{"compound": "non-crystalline InGaZnO4 formed by cooling at 270 kelvin per picosecond", "system": "Zn atom (bonded to 4 O; 3.59 Å from the defect) at interstitial H (charge +1; as a hydroxyl; nearest metals Zn at 2.3 Å, In at 2.6 Å, Ga at 2.6 Å, Zn at 2.7 Å and In at 3.0 Å)", "method": "HSE06 on r²SCAN geometries", "remark": "such values missed their lab check; a learned potential made the glass", "C_Q (e²qQ/h) of ⁶⁷Zn [MHz]": 17.3}